First-principles data

Crystal & System & Functional & Remark & NQCC C_Q for ¹⁷O [MHz] \\
\hline
amorphous gallium zinc oxide with an atomic Ga:Zn ratio of 5:1 & O atom (bonded to 3 Ga; 3.70 Å from the defect) at interstitial H (charge -1; as a hydroxyl; nearest metals Ga at 2.4 Å, Zn at 2.5 Å, Zn at 2.5 Å, Ga at 2.6 Å and Ga at 2.7 Å) & HSE06 on r2SCAN geometries & such values missed their lab check; a learned potential made the glass; metals trap two of the electrons; includes a lasting rearrangement of the glass & 5.40 \\
amorphous In-Ga-Zn oxide (In:Ga:Zn = 1:4:1) & O atom (bonded to 1 In, 2 Ga and 1 Zn; 3.99 Å from the defect) at interstitial H (charge -1; as H on metal; nearest metals Ga at 1.7 Å, Zn at 1.9 Å, Zn at 2.6 Å, Ga at 3.1 Å and Ga at 3.3 Å) & HSE06 on r2SCAN geometries & such values missed their lab check; a learned potential made the glass; usually not the lowest form at this charge & 2.50 \\